Q: What does LDA give for TaC2 [P6/mmm] (lattice parameters set to TaB2 values)?
A: The electronic DOS in a window of about ±0.2 eV centered on the Fermi energy is 0.468 states/eV per atom and the mean carrier speed at the Fermi energy is 8.010 10⁵ m/s.

Q: What does LDA give for Y3Pt [Cmcm] (at 6 GPa)?
A: The electronic DOS in a window of about ±0.2 eV centered on the Fermi energy is 1.154 states/eV per atom.

Q: What does BLYP give for Ru3PtAl4 [R-3m] ((0001) plane strained biaxially by +1.5%) (remark: doubtful: the average over energy may be far from the value at the Fermi level itself, and can even change the other way)?
A: The electronic DOS in a window of about ±0.2 eV centered on the Fermi energy is 0.337 states/eV per atom.

Q: What does PBEsol give for IrCo4Pt2 [R3m]?
A: The electronic DOS in a window of about ±0.2 eV centered on the Fermi energy is 1.161 states/eV per atom, the spin polarization near the Fermi level is -28.62 % and the maximum spin magnetic moment on a single atom is 1.766 μB.